Computed values

Compound; Symmetry; Theory; Result
MgGa4Sn; P-1; r2SCAN; "mean Bader basin volume (Mg) 7.2 Å³; mean Bader basin volume (Ga) 22.7 Å³; mean Bader basin volume (Sn) 28.6 Å³"
ZnN6O14; Fdd2; r2SCAN+rVV10 shifted to the HSE06 gap; "onset of direct absorption at 1 per μm 3.10 eV; calculated onset above band gap 0.01 eV; onset of direct absorption at 10 per μm 3.13 eV; direct absorption at 589 nm 0.00 per μm; efficiency of an ideal solar cell 0.5 μm thick by direct absorption 3.2 %"